Within r²SCAN, Ti4MoCo3 intermetallic in P4/mmm is found to have a Ti 3d PDOS per atom integrated over occupied states of 2.9, an EF-referenced center of mass of the occupied Ti 3d partial DOS of -2.10 eV, a Mo 4d PDOS per atom integrated over occupied states of 5.5, an EF-referenced center of mass of the occupied Mo 4d partial DOS of -1.96 eV, a Co 3d PDOS per atom integrated over occupied states of 7.8 and an EF-referenced center of mass of the occupied Co 3d partial DOS of -2.50 eV.

Within r²SCAN, Mg4Pd2Zn intermetallic in P4/mmm is found to have a Pd 4d PDOS per atom integrated over occupied states of 9.7, an EF-referenced center of mass of the occupied Pd 4d partial DOS of -3.26 eV, a Zn 3d PDOS per atom integrated over occupied states of 10 and an EF-referenced center of mass of the occupied Zn 3d partial DOS of -7.68 eV.

Within r²SCAN, Hf3Zr3NiBi2 intermetallic in P-62m is found to have a Bi 6s PDOS per atom integrated over occupied states of 1.5, an EF-referenced center of mass of the occupied Bi 6s partial DOS of -11.87 eV, a Bi 6p PDOS per atom integrated over occupied states of 3.6 and an EF-referenced center of mass of the occupied Bi 6p partial DOS of -3.62 eV.

Within r²SCAN, TmPdGa2 intermetallic in Cmcm is found to have a Ga 4p PDOS per atom integrated over occupied states of 2.3 and an EF-referenced center of mass of the occupied Ga 4p partial DOS of -3.02 eV.

Within r2SCAN+rVV10, Sb16Te3 in R-3m is found to have a Te 5p PDOS per atom integrated over occupied states of 4.2 and an EF-referenced center of mass of the occupied Te 5p partial DOS of -3.39 eV.

the scandium aluminum boride Sc3Al2B2 in Cmmm was studied in r²SCAN, where its Sc 3d PDOS per atom integrated over occupied states equals 1.9, its EF-referenced center of mass of the occupied Sc 3d partial DOS equals -1.97 eV, its Al 3p PDOS per atom integrated over occupied states equals 2.3, its EF-referenced center of mass of the occupied Al 3p partial DOS equals -2.58 eV, its B 2p PDOS per atom integrated over occupied states equals 2.6 and its EF-referenced center of mass of the occupied B 2p partial DOS equals -3.37 eV.

the barium bismuth zinc oxide Ba4Bi3ZnO12 in Im-3m was studied in r²SCAN, where its Ba 5p PDOS per atom integrated over occupied states equals 5.9, its EF-referenced center of mass of the occupied Ba 5p partial DOS equals -12.16 eV, its Bi 6s PDOS per atom integrated over occupied states equals 1.1, its EF-referenced center of mass of the occupied Bi 6s partial DOS equals -9.69 eV, its Bi 6p PDOS per atom integrated over occupied states equals 1.1 and its EF-referenced center of mass of the occupied Bi 6p partial DOS equals -5.38 eV.

Within r²SCAN, Ti3Ni2Si4 in C2/m is found to have a Ti 3d PDOS per atom integrated over occupied states of 3.0, an EF-referenced center of mass of the occupied Ti 3d partial DOS of -2.14 eV, a Ni 3d PDOS per atom integrated over occupied states of 8.9, an EF-referenced center of mass of the occupied Ni 3d partial DOS of -2.78 eV, a Si 3p PDOS per atom integrated over occupied states of 3.1 and an EF-referenced center of mass of the occupied Si 3p partial DOS of -4.26 eV.

Within r²SCAN, SrCaAg2Zn2 intermetallic in P-3m1 is found to have an Ag 4d PDOS per atom integrated over occupied states of 9.9, an EF-referenced center of mass of the occupied Ag 4d partial DOS of -5.12 eV, a Zn 3d PDOS per atom integrated over occupied states of 10 and an EF-referenced center of mass of the occupied Zn 3d partial DOS of -7.49 eV.

RhIr(BO3)2 in R-3 was studied in r²SCAN, where its Rh 4d PDOS per atom integrated over occupied states equals 7.3, its centroid of the occupied Rh 4d PDOS (E_VBM = 0) equals -2.58 eV, its Ir 5d PDOS per atom integrated over occupied states equals 7.1, its centroid of the occupied Ir 5d PDOS (E_VBM = 0) equals -2.34 eV, its B 2p PDOS per atom integrated over occupied states equals 1.0 and its centroid of the occupied B 2p PDOS (E_VBM = 0) equals -6.98 eV.

LiAcNbN3 in C2/c was studied in r²SCAN, where its Ac 6d PDOS per atom integrated over occupied states equals 1.3, its centroid of the occupied Ac 6d PDOS (E_VBM = 0) equals -2.55 eV, its Ac 5f PDOS per atom integrated over occupied states equals 0.4, its centroid of the occupied Ac 5f PDOS (E_VBM = 0) equals -1.97 eV, its Nb 4d PDOS per atom integrated over occupied states equals 2.9 and its centroid of the occupied Nb 4d PDOS (E_VBM = 0) equals -3.39 eV.

C12H16O6 in P-1 was studied in r2SCAN+rVV10, where its C 2p PDOS per atom integrated over occupied states equals 2.6, its centroid of the occupied C 2p PDOS (E_VBM = 0) equals -4.29 eV, its H 1s PDOS per atom integrated over occupied states equals 0.7, its centroid of the occupied H 1s PDOS (E_VBM = 0) equals -4.34 eV, its O 2p PDOS per atom integrated over occupied states equals 4.4 and its centroid of the occupied O 2p PDOS (E_VBM = 0) equals -3.23 eV.